Computed values

When a Li$_\text{i}$-V$_\text{Si}$ pair in diamond cubic Si (Fd-3m) (net spin 3 μB at charge 0 and 2 μB at charge -1) is calculated with HISS (remark: the spin is unsure; such barriers missed their lab check, and real ones can be far lower), the Marcus-theory energy barrier to electron capture, initial charge 0 is 0.11 eV and the Marcus hole-capture barrier, q = -1 is 0.58 eV.
We ran HSE06 on the Ir$_\text{i}$ defect in low quartz (SiO$_{2}$) (net spin 0 μB at charge -1 and 1 μB at charge -2, in a metastable form at charge -2) (remark: one vibration describes it poorly; from an extrapolated curve; such barriers missed their lab check, and real ones can be far lower) and found that its Marcus-theory energy barrier to electron capture, initial charge -1 is 0.53 eV.
We ran DD-r2SCAN on a V$_\text{N}$-Si$_\text{N}$ pair in β-Si$_{3}$N$_{4}$ (P6$_{3}$/m) (on the N site with 3 Si neighbours at a mean 1.73 Å and the N site with 3 Si neighbours at a mean 1.74 Å, net spin 1 μB at charge +1 and 0 μB at charge 0, in a metastable form at charge +1) (remark: other motions may carry the capture; such barriers missed their lab check, and real ones can be far lower) and found that its Marcus hole-capture barrier, q = 0 is 0.28 eV.
We ran HSE06 on a V$_\text{O}$-V$_\text{In}$ pair in InGaZnO$_{4}$ (P2/m) (with its cations ordered, on the In site with 6 O neighbours at a mean 2.19 Å and the O site with 3 In + 1 Zn neighbours at a mean 2.12 Å, net spin 1 μB at charge +2 and 2 μB at charge +1, in a metastable form at charge +2) (remark: may be a broken-symmetry spin state; one charge is never the lowest (negative U); one charge would lose its carrier to a band; other motions may carry the capture; from an extrapolated curve; such barriers missed their lab check, and real ones can be far lower) and found that its Marcus-theory energy barrier to electron capture, initial charge +2 is 1.42 eV.
We ran r2SCAN on the Cu$_\text{i}$ defect in monoclinic HfO$_{2}$ (P2$_{1}$/c) (net spin 1 μB at charge 0 and 0 μB at charge -1) (remark: one charge is never the lowest (negative U); the host also self-traps holes; such barriers missed their lab check, and real ones can be far lower) and found that its Marcus hole-capture barrier, q = -1 is 2.46 eV.
We ran DD-r2SCAN on a V$_\text{Ge}$-B$_\text{Si}$ pair in zincblende Si$_{0.5}$Ge$_{0.5}$ (an ordered alloy, net spin 0 μB at charge -1 and 1 μB at charge -2) (remark: the same atoms are lower as another defect; the spin is unsure; the pair isn't bound at some charges; other motions may carry the capture; the carrier changes its orbital on the way; such barriers missed their lab check, and real ones can be far lower) and found that its Marcus hole-capture barrier, q = -2 is 0.77 eV.
We ran DD-r2SCAN on a H$_\text{i}$-V$_\text{Ga}$ pair in wurtzite GaN (P6$_{3}$mc) (net spin 2 μB at charge 0 and 1 μB at charge -1) (remark: the spin is unsure; such barriers missed their lab check, and real ones can be far lower) and found that its Marcus-theory energy barrier to electron capture, initial charge 0 is 0.91 eV.
We ran HISS on the Li$_\text{Zn}$ defect in zincite (ZnO) (net spin 1 μB at charge 0 and 0 μB at charge -1) (remark: this level is far from its measurements; from an extrapolated curve; such barriers missed their lab check, and real ones can be far lower) and found that its Marcus-theory energy barrier to electron capture, initial charge 0 is 0.56 eV, its E$_{b}$,p (classical, CC diagram, q = -1 before capture) is 0.05 eV and its Marcus hole-capture barrier, q = -1 is 0.06 eV.
When S on O's site in α-Al2O3 (R-3c) (net spin 1 μB at charge +3 and 0 μB at charge +2, in a metastable form at charge +2) is calculated with HISS (remark: it has rearranged away from the named sites; one charge is never the lowest (negative U); one vibration describes it poorly; the carrier changes its orbital on the way; such barriers missed their lab check, and real ones can be far lower), the Marcus-theory energy barrier to electron capture, initial charge +3 is 2.11 eV and the Marcus hole-capture barrier, q = +2 is 0.00 eV.
When the S$_\text{O}$ defect in periclase (MgO) (net spin 0 μB at charge +4 and 1 μB at charge +3) is calculated with DD-r2SCAN (remark: a lower electronic state was found; one charge is never the lowest (negative U); an unsure charge correction; one vibration describes it poorly; such barriers missed their lab check, and real ones can be far lower), the Marcus-theory energy barrier to electron capture, initial charge +4 is 0.55 eV, the E$_{b}$,p (classical, CC diagram, q = +3 before capture) is 0.35 eV and the Marcus hole-capture barrier, q = +3 is 0.10 eV.
We ran DD-r2SCAN on the V$_\text{In}$ defect in zincblende InP (F-43m) (net spin 2 μB at charge -1 and 1 μB at charge -2) (remark: the same atoms are lower as another defect; the spin is unsure; the carrier changes its orbital on the way; from an extrapolated curve; such barriers missed their lab check, and real ones can be far lower) and found that its Marcus-theory energy barrier to electron capture, initial charge -1 is 0.16 eV and its Marcus hole-capture barrier, q = -2 is 0.14 eV.
We ran DD-r2SCAN on the Ta$_\text{i}$ defect in 4H-SiC (P6$_{3}$mc) (net spin 1 μB at charge +2 and 0 μB at charge +1) (remark: such barriers missed their lab check, and real ones can be far lower) and found that its Marcus-theory energy barrier to electron capture, initial charge +2 is 1.40 eV and its Marcus hole-capture barrier, q = +1 is 1.61 eV.
We ran HISS on a vacancy of Zr in HfZrO4 (Pc) (net spin 0 μB at charge -2 and 1 μB at charge -3, in a metastable form at charge -3) (remark: a lower electronic state was found; one charge is never the lowest (negative U); one vibration describes it poorly; the host also self-traps holes; from an extrapolated curve; such barriers missed their lab check, and real ones can be far lower) and found that its Marcus hole-capture barrier, q = -3 is 0.15 eV.
We ran DD-r2SCAN on the Te$_\text{O}$ defect in β-Ga$_{2}$O$_{3}$ (C2/m) (on the O site with 3 Ga neighbours at a mean 1.91 Å, net spin 0 μB at charge +2 and 1 μB at charge +1) (remark: a lower electronic state was found; one charge is never the lowest (negative U); one vibration describes it poorly; other motions may carry the capture; the host also self-traps holes; such barriers missed their lab check, and real ones can be far lower) and found that its Marcus hole-capture barrier, q = +1 is 0.11 eV.
We ran HSE06 on a V$_\text{Ge}$-N$_\text{Ge}$ pair in diamond-cubic Ge (Fd-3m) (net spin 1 μB at charge 0 and 0 μB at charge -1) (remark: the spin is unsure; other motions may carry the capture; depends on the cell's size; such barriers missed their lab check, and real ones can be far lower) and found that its Marcus-theory energy barrier to electron capture, initial charge 0 is 0.46 eV.
We ran r2SCAN on Rh on Zr's site in monoclinic ZrO2 (P21/c) (net spin 3 μB at charge +2 and 2 μB at charge +1) (remark: the same atoms are lower as another defect; the host also self-traps holes; from an extrapolated curve; such barriers missed their lab check, and real ones can be far lower) and found that its Marcus hole-capture barrier, q = +1 is 0.12 eV.